First-principles data

The point defect $\mathrm{Cd_{Ag}}$ (next to 6 Ag, 3 Co and 3 Ni) in trigonal Co$_{5}$Ni$_{3}$Ag$_{2}$ (space group P3m1, no. 156) (Cd doping level: 25%) was studied in HSE06, where its near-Fermi-level density of states (DOS, window half-width ≈ 0.4 eV) equals 0.264 states/eV per atom, its spin polarization around the Fermi energy equals -17.01 %, its total magnetic moment per cell equals 26.38 μB and its largest on-site spin moment equals 2.300 μB. The point defect $\mathrm{Hf_{Ta}}$ in cubic ScTaRuFe (space group F-43m, no. 216) (1 out of 8) was studied in r2SCAN (remark: doubtful), where its near-Fermi-level density of states (DOS, window half-width ≈ 0.4 eV) equals 0.203 states/eV per atom. Within PBEsol, the neutral point defect $\mathrm{V_{Pt}}$ (site 1 of 4) in tetragonal Hf$_{2}$Pt$_{9}$Ga (space group P4/mmm, no. 123) (simulation box of 24 atoms) is found to have a near-Fermi-level density of states (DOS, window half-width ≈ 0.4 eV) of 0.392 states/eV per atom. The point defect $\mathrm{Ir_{W}}$ in ω-WB$_{2}$ (1 out of 16) was studied in optPBE-vdW, where its near-Fermi-level density of states (DOS, window half-width ≈ 0.4 eV) equals 0.280 states/eV per atom. Within PBEsol, Co substituting for Fe in Nb2Fe (space group I4/mcm) (1 in 8) is found to have a near-Fermi-level density of states (DOS, window half-width ≈ 0.4 eV) of 1.149 states/eV per atom. The neutral point defect $\mathrm{Sr_{i}}$ in monoclinic Sr$_{5}$AgO$_{6}$ (space group C2/m, no. 12) (simulation box of 36 atoms) was studied in GAM (remark: doubtful: a label or description may not fit the structure that was computed), where its near-Fermi-level density of states (DOS, window half-width ≈ 0.4 eV) equals 0.307 states/eV per atom. The neutral point defect $\mathrm{V_{Zn}}$ (4-fold site) in tetragonal Ba$_{2}$Au$_{4}$Zn$_{3}$Ga (space group P-4m2, no. 115) (simulation box of 30 atoms) was studied in HSE06, where its near-Fermi-level density of states (DOS, window half-width ≈ 0.4 eV) equals 0.415 states/eV per atom. Within vdW-DF-cx, monoclinic Pd$_{2}$NiAg$_{3}$Sn$_{2}$ (space group Pm, no. 6) is found to have a near-Fermi-level density of states (DOS, window half-width ≈ 0.4 eV) of 0.490 states/eV per atom. CaRhGe2 (space group C2/m) was studied in HSE06, where its near-Fermi-level density of states (DOS, window half-width ≈ 0.4 eV) equals 0.393 states/eV per atom. The point defect $\mathrm{K_{Ba}}$ in tetragonal Ba$_{2}$CuN$_{2}$ (space group I4/mmm, no. 139) (1 out of 10) was studied in SCAN+rVV10, where its near-Fermi-level density of states (DOS, window half-width ≈ 0.4 eV) equals 0.611 states/eV per atom. Within LDA, Ta substituting for Hf (next to 5 Hf, 4 Rh and 4 Zr) in Hf3ZrRh2 (space group P4mm) (1 in 12) is found to have a near-Fermi-level density of states (DOS, window half-width ≈ 0.4 eV) of 0.760 states/eV per atom. The point defect $\mathrm{P_{C}}$ (next to 6 Ta) in monoclinic Zr$_{2}$Ta$_{2}$MoC$_{5}$ (space group Cm, no. 8) (1 out of 15) was studied in PBEsol, where its near-Fermi-level density of states (DOS, window half-width ≈ 0.4 eV) equals 0.345 states/eV per atom. Mg4Pt2Ag5Pd (space group Cm) was studied in HISS, where its near-Fermi-level density of states (DOS, window half-width ≈ 0.4 eV) equals 0.260 states/eV per atom. Within r²SCAN+SOC, Ge substituting for Al (9-fold site) in PdAl3 (space group Pnma) (1 in 24) is found to have a near-Fermi-level density of states (DOS, window half-width ≈ 0.4 eV) of 0.244 states/eV per atom. Within r²SCAN+rVV10, the neutral point defect $\mathrm{Mo_{V}}$ in tetragonal Mo$_{2}$VO$_{6}$ (space group P4$_{2}$/mnm, no. 136) (simulation box of 36 atoms) is found to have a near-Fermi-level density of states (DOS, window half-width ≈ 0.4 eV) of 0.378 states/eV per atom, a spin polarization around the Fermi energy of 19.20 %, a total magnetic moment per cell of 7.366 μB and a largest on-site spin moment of 1.311 μB. orthorhombic Sc$_{14}$HfTi (space group Amm2, no. 38) was studied in PBEsol, where its near-Fermi-level density of states (DOS, window half-width ≈ 0.4 eV) equals 1.597 states/eV per atom.